{"compound": "product adduct of the vapor-phase abstraction step PtF6 + H → PtF5 + HF", "system": "doublet state", "method": "ωB97X-D3(BJ)", "Pt–F separation for the bond that undergoes scission in the reaction [angstrom]": 2.15, "MBO of the Pt–F bond that breaks in the reaction": 0.29, "H-F internuclear distance for the bond formed in going from reactants to products [angstrom]": 0.95, "Mayer bond order of the H–F bond formed in the reaction": 0.89}
{"compound": "PtF6 + Si2H6 → PtHF5 + SiH3SiH2F (gas-phase ligand exchange)", "method": "ωB97X-D3(BJ)", "Pt–F bond distance (reacting bond, first reactant) [angstrom]": 1.82, "Mayer bond order (MBO) of the reactive Pt–F bond in the first reactant": 0.93, "Hirshfeld stockholder charge of the first reactant's platinum atom [e]": 1.05, "internuclear distance of the reacting Si–H bond in the second reactant [angstrom]": 1.49, "second-reactant Mayer bond order for the Si–H bond that undergoes reaction": 0.95, "q_Hirshfeld(Si) at the reaction site in reactant 2 [e]": 0.2}
{"compound": "bimolecular gas-phase abstraction step SiH3 + PtF6 → SiH3F + PtF5", "method": "ωB97X-D3(BJ)", "Pt–F bond distance (reacting bond, first reactant) [angstrom]": 1.82, "Mayer bond order (MBO) of the reactive Pt–F bond in the first reactant": 0.93, "Hirshfeld stockholder charge of the first reactant's platinum atom [e]": 1.05}